Q: What does rev-vdW-DF2 give for AlH3(N(CH3)3)* → AlH3* + N(CH3)3* on Rh(111) precovered with 9.9 F per nm² (lateral cell area: 1.01 nm²) (remark: this method missed its lab check on clean surfaces' barriers; an adsorbed state may be short-lived; it may split as it lands)?
A: The reaction barrier measured from the adsorbed reactant is 2.27 eV.